Computed values

In3AsSb2 (space group P-3m1), (11-20) surface, 8.2 Å film | PBEsol | work function φ 4.64 eV
Zr<sub>3</sub>Ge<sub>3</sub>N<sub>8</sub> (space group R3, No. 146), neutral germanium monovacancy, 28-site supercell | PBE0@PBE | calculated energy gap between occupied and unoccupied states 1.281 eV | cell spin magnetic moment 3.992 μB | maximum atom-resolved spin moment 0.238 μB
Ge<sub>7</sub>Si<sub>5</sub> (space group P1, No. 1), antimony incorporated on the germanium sublattice (next to 3 Ge and 1 Si), substituted fraction x = 1/21 | LDA (remark: doubtful: it includes the strain energy of another functional's geometry) | substitutional energy 0.97 eV
TiNbCN (space group P3m1, No. 156), boron incorporated on the carbon sublattice, with 25% boron | PBE | electronic density of states near the Fermi level (within about 0.4 eV) 0.704 states/eV per atom
Ga<sub>8</sub>As<sub>7</sub>Sb (space group Cm, No. 8), lead incorporated on the gallium sublattice (site 4 of 8), substituted fraction x = 1/24 | optB88-vdW (remark: doubtful: it includes the strain energy of another functional's geometry) | substitutional energy 1.34 eV
SnPtS<sub>2</sub>Se<sub>2</sub> (space group P2/m, No. 10) | HSE06@PBE | calculated energy band gap 1.26 eV
intermetallic ZrTa<sub>2</sub>Ga<sub>9</sub>(100) slab (space group C2/m, No. 12), 13.8 Å thick | LDA (remark: doubtful: it includes the strain energy of another functional's geometry) | surface energy σ 1.57 J/m^2
aluminum indium oxide (Al<sub>3</sub>InO<sub>6</sub>) (space group R3, No. 146) | RPBE (remark: doubtful: it includes the strain energy of another functional's geometry) | formation energy per atom -2.39 eV atom⁻¹
WSeTe (space group P-3m1), neutral Se-on-W antisite, 24-atom cell | rev-vdW-DF2 | calculated energy gap between occupied and unoccupied states 0.000 eV
BeOs2Si, (110) film, about 8 Å thick (on the ordered crystal's own axes) | vdW-DF-cx | work function φ 5.15 eV
intermetallic CoCuAl(110) slab (space group F-43m, No. 216), 9.7 Å thick | PBEsol | surface energy σ 1.46 J/m^2
hcp Hf (space group P63/mmc), (11-20) surface, 9.6 Å film | PBE (remark: doubtful) | electronic density of states near the Fermi level (within about 0.2 eV) 0.770 states/eV per atom
cupric oxide (space group P6<sub>3</sub>mc, No. 186), boron incorporated on the copper sublattice (site 3 of 3), substituted fraction x = 1/18 | PBE | unit-cell edge length a 3.139 Å | lattice parameter c 15.69 Å | mean dopant–neighbour distance over the 4 closest atoms 1.498 Å | atomic volume change ΔΩ/Ω<sub>0</sub> -3.650 %
In<sub>2</sub>TeSe (space group R3m, No. 160), neutral selenium-on-tellurium antisite, 28-atom cell, μ<sub>i</sub> = μ<sub>i</sub>(pure element) | PBE+D3 (remark: doubtful: it includes the strain energy of another functional's geometry) | formation energy E<sub>f</sub> -0.49 eV
wurtzite zinc selenide(11-20) slab (space group P6<sub>3</sub>mc, No. 186), 6.0 Å thick | PBEsol | electron affinity 3.60 eV [experimental value: ZnSe (cubic, F-43m): electron affinity = 4.09 eV]
lithium magnesium hydride (LiMgH<sub>3</sub>) (space group R3c, No. 161), (11-20) surface plane, 9.9 Å thick | PBE+D3 (remark: doubtful: it includes the strain energy of another functional's geometry) | surface energy σ 0.87 J/m^2